Computed values

* Sr3In2Sn4 (C2/m), 119Sn Mössbauer spectrum: r2SCAN mean isomer shift δ with respect to CaSnO3 or SnO2 2.17 mm/s
* Sn3Se (#25), recoil-free γ-ray resonance absorption by tin-119: r2SCAN+rVV10 mean isomer shift δ with respect to CaSnO3 or SnO2 2.65 mm/s
* SrSn2Se4 (#23), recoil-free γ-ray resonance absorption by tin-119: r2SCAN+rVV10 mean isomer shift δ with respect to CaSnO3 or SnO2 2.70 mm/s
* Ni5Sn7 (#107), recoil-free γ-ray resonance absorption by tin-119: r2SCAN mean isomer shift δ with respect to CaSnO3 or SnO2 1.98 mm/s
* beta-Ti6Sn5, recoil-free γ-ray resonance absorption by tin-119: r2SCAN mean isomer shift δ with respect to CaSnO3 or SnO2 1.83 mm/s
* La2PdPtSn4 (#38), recoil-free γ-ray resonance absorption by tin-119: r2SCAN mean isomer shift δ with respect to CaSnO3 or SnO2 1.79 mm/s
* Ca2In5Sn5 (#2), recoil-free γ-ray resonance absorption by tin-119: r2SCAN mean isomer shift δ with respect to CaSnO3 or SnO2 2.45 mm/s
* Sn6SbSe3S2 (#12), recoil-free γ-ray resonance absorption by tin-119: r2SCAN+rVV10 mean isomer shift δ with respect to CaSnO3 or SnO2 3.44 mm/s
* Cs3NaZn2Sn2 (Pm), 119Sn Mössbauer spectrum: r2SCAN mean isomer shift δ with respect to CaSnO3 or SnO2 2.03 mm/s
* Sn3Te2Se (P-3m1), 119Sn Mössbauer spectrum: r2SCAN+rVV10 mean isomer shift δ with respect to CaSnO3 or SnO2 3.55 mm/s
* ScFe6Sn6 (#191), recoil-free γ-ray resonance absorption by tin-119: r2SCAN mean isomer shift δ with respect to CaSnO3 or SnO2 1.76 mm/s
* Y4RhSn8 (#25), recoil-free γ-ray resonance absorption by tin-119: r2SCAN mean isomer shift δ with respect to CaSnO3 or SnO2 2.07 mm/s
* tin(II) orthophosphate (#14), recoil-free γ-ray resonance absorption by tin-119: r2SCAN mean isomer shift δ with respect to CaSnO3 or SnO2 3.25 mm/s
* Y6MgSn2S14 (#143), recoil-free γ-ray resonance absorption by tin-119: r2SCAN mean isomer shift δ with respect to CaSnO3 or SnO2 1.36 mm/s
* ZrV6Sn6 (#191), recoil-free γ-ray resonance absorption by tin-119: r2SCAN mean isomer shift δ with respect to CaSnO3 or SnO2 1.77 mm/s
* Hf10Sn7 (#162), recoil-free γ-ray resonance absorption by tin-119: r2SCAN mean isomer shift δ with respect to CaSnO3 or SnO2 1.65 mm/s
* CaSn2S3 (#11), recoil-free γ-ray resonance absorption by tin-119: r2SCAN mean isomer shift δ with respect to CaSnO3 or SnO2 3.62 mm/s
* BaSn4Bi2 (C2/m), 119Sn Mössbauer spectrum: r2SCAN+rVV10 mean isomer shift δ with respect to CaSnO3 or SnO2 2.77 mm/s
* Sn3Sb2Se6 (#147), recoil-free γ-ray resonance absorption by tin-119: r2SCAN+rVV10 mean isomer shift δ with respect to CaSnO3 or SnO2 3.77 mm/s
* Zr2Co3Sn2 (#160), recoil-free γ-ray resonance absorption by tin-119: r2SCAN mean isomer shift δ with respect to CaSnO3 or SnO2 1.39 mm/s
* La6CrSn2S14 (#1), recoil-free γ-ray resonance absorption by tin-119: r2SCAN mean isomer shift δ with respect to CaSnO3 or SnO2 1.32 mm/s
* HfFe6Ge6-type LuV6Sn6, recoil-free γ-ray resonance absorption by tin-119: r2SCAN mean isomer shift δ with respect to CaSnO3 or SnO2 1.78 mm/s
* Sr3Ag4Sn4 (#71), recoil-free γ-ray resonance absorption by tin-119: r2SCAN mean isomer shift δ with respect to CaSnO3 or SnO2 1.93 mm/s
* Ti4Co7Sn6 (R-3m), 119Sn Mössbauer spectrum: r2SCAN mean isomer shift δ with respect to CaSnO3 or SnO2 1.64 mm/s
* Y5Sc5Sn6 (Amm2), 119Sn Mössbauer spectrum: r2SCAN mean isomer shift δ with respect to CaSnO3 or SnO2 1.78 mm/s
* Ca2Pt2Sn3 (#12), recoil-free γ-ray resonance absorption by tin-119: r2SCAN mean isomer shift δ with respect to CaSnO3 or SnO2 1.86 mm/s
* Sn5TeSe4 (#79), recoil-free γ-ray resonance absorption by tin-119: r2SCAN+rVV10 mean isomer shift δ with respect to CaSnO3 or SnO2 3.60 mm/s
* La2RhPd3Sn4 (#115), recoil-free γ-ray resonance absorption by tin-119: r2SCAN mean isomer shift δ with respect to CaSnO3 or SnO2 1.73 mm/s
* Ca4PdSn8 (#25), recoil-free γ-ray resonance absorption by tin-119: r2SCAN mean isomer shift δ with respect to CaSnO3 or SnO2 2.31 mm/s
* NbRu4Sn3 (#139), recoil-free γ-ray resonance absorption by tin-119: r2SCAN mean isomer shift δ with respect to CaSnO3 or SnO2 1.28 mm/s
* NbPd15Sn4 (#123), recoil-free γ-ray resonance absorption by tin-119: r2SCAN mean isomer shift δ with respect to CaSnO3 or SnO2 1.68 mm/s
* V12ZnSn3 (Pmmm), 119Sn Mössbauer spectrum: r2SCAN mean isomer shift δ with respect to CaSnO3 or SnO2 1.46 mm/s